DFT results

a-InGaZnO4, O atom (bonded to 1 In and 2 Zn; 3.43 Å from the defect) at interstitial H (charge +1; as a hydroxyl; nearest metals In at 2.5 Å, Ga at 2.5 Å, Zn at 2.5 Å, In at 2.5 Å and In at 3.0 Å)
functional: r2SCAN
remark: such values missed their lab check; a learned potential made the glass
quadrupole coupling C_Q of ¹⁷O: 4.78 MHz
field-gradient asymmetry η: 0.33